Computed values

1. niobium arsenide (I41md, #109), suspended (112)-oriented film, 1.13 nm in thickness,, 10-atomic-layer slab with inequivalent surfaces, ordered Cl overlayer adsorbed on the Nb-terminated top at a coverage of 3.2 atoms nm⁻², current in the [1-10] direction at 300 K: PBEsol on rescaled r2SCAN geometries (remark: not checked against measurements; functionals differ widely on its moments) ballistic-limit G/W (chemical potential shift Δμ = -0.2 eV) 1.92 G₀/nm, ballistic-limit G/W (chemical potential shift Δμ = -0.1 eV) 2.46 G₀/nm, ballistic-limit G/W (chemical potential shift Δμ = +0.1 eV) 3.02 G₀/nm, ballistic-limit G/W (chemical potential shift Δμ = +0.2 eV) 3.17 G₀/nm
2. NiAl (Pm-3m), free-standing 0.72 nm thick (100) film, 5 atomic layers, both faces Al-terminated, 300 K, current along [011]: DFT-r2SCAN (remark: not checked against measurements; magnetic here, unlike the bulk, perhaps spuriously; another spin state competes) ballistic-limit G/W (chemical potential shift Δμ = +0.1 eV) 10.9 G₀/nm
3. tungsten carbide (P-6m2, #187), suspended (10-10)-oriented film, 3.03 nm in thickness,, C-terminated upper face, dissimilar lower face, 24 atomic layers, I ∥ [0001] at 300 K: DFT-r2SCAN (remark: not checked against measurements; magnetic here, unlike the bulk, perhaps spuriously; functionals differ widely on its moments; another spin state competes) ballistic-limit G/W (chemical potential shift Δμ = -0.2 eV) 15.3 G₀/nm, ballistic-limit G/W (chemical potential shift Δμ = -0.1 eV) 14.6 G₀/nm, ballistic-limit G/W (chemical potential shift Δμ = +0.1 eV) 13.3 G₀/nm, ballistic-limit G/W (chemical potential shift Δμ = +0.2 eV) 13.1 G₀/nm
4. titanium mononitride (Fm-3m, #225), suspended (100)-oriented film, 1.06 nm in thickness,, slab of 5 atomic layers, ordered Cl adlayer (5.6 atoms/nm²) on the top surface, 300 K, transport along [011]: DFT-r2SCAN (remark: not checked against measurements) ballistic Landauer conductance per width 15.5 G₀/nm, ballistic conductance normalised to cross-sectional area 1.13 ×10¹⁵ S/m², (G_bal/A)/(G_bal/A)_bulk 0.901, CRTA conductivity divided by the bulk value at identical τ 0.788, ballistic conductance relative to the clean film along the same crystal direction 0.885
5. PtAl (P213, #198), suspended (100)-oriented film, 0.73 nm in thickness,, 6 atomic planes, top and bottom Al/Pt-terminated and truncated 0.92 Å above the next Al/Pt plane, ordered F adatoms on the top face at a coverage of 4.2 nm⁻², 300 K, in-plane transport along the less conducting <100> axis: PBEsol + non-self-consistent spin-orbit coupling on rescaled r2SCAN geometries (remark: not checked against measurements) ballistic Landauer conductance per width 3.32 G₀/nm, ballistic conductance normalised to cross-sectional area 0.352 ×10¹⁵ S/m², (G_bal/A)/(G_bal/A)_bulk 1.78, CRTA conductivity divided by the bulk value at identical τ 1.78, ballistic conductance relative to the clean film along the same crystal direction 0.788
6. ruthenium metal (P63/mmc, #194), suspended (0001)-oriented film, 2.99 nm in thickness,, slab of 14 atomic layers, ordered F adlayer (7.9 atoms/nm²) on the top surface, 300 K, transport along [1-100]: RPBE on rescaled r2SCAN geometries (remark: not checked against measurements) ballistic-limit G/W (chemical potential shift Δμ = -0.2 eV) 50.7 G₀/nm, ballistic-limit G/W (chemical potential shift Δμ = -0.1 eV) 51.3 G₀/nm, ballistic-limit G/W (chemical potential shift Δμ = +0.1 eV) 52.9 G₀/nm, ballistic-limit G/W (chemical potential shift Δμ = +0.2 eV) 53.0 G₀/nm
7. Al3Ir (P63/mmc, #194), suspended (11-20)-oriented film, 0.43 nm in thickness,, 2-layer slab at 300 K, current in the [0001] direction: PBEsol on rescaled r2SCAN geometries (remark: not checked against measurements) ballistic-limit G/W (chemical potential shift Δμ = -0.2 eV) 2.89 G₀/nm, ballistic-limit G/W (chemical potential shift Δμ = -0.1 eV) 2.79 G₀/nm, ballistic-limit G/W (chemical potential shift Δμ = +0.1 eV) 3.74 G₀/nm, ballistic-limit G/W (chemical potential shift Δμ = +0.2 eV) 3.64 G₀/nm
8. Pd2Al3 (P-3m1, #164), suspended (0001)-oriented film, 3.1 nm in thickness,, [11-20] transport at 300 K, 30 atomic layers, two Al-terminated surfaces with an as-cut outer Al–Pd interlayer distance of 1.02 Å: PBEsol + non-self-consistent spin-orbit coupling on rescaled r2SCAN geometries (remark: not checked against measurements) ballistic Landauer conductance per width 21.8 G₀/nm, ballistic conductance normalised to cross-sectional area 0.546 ×10¹⁵ S/m², (G_bal/A)/(G_bal/A)_bulk 0.983, CRTA conductivity divided by the bulk value at identical τ 0.895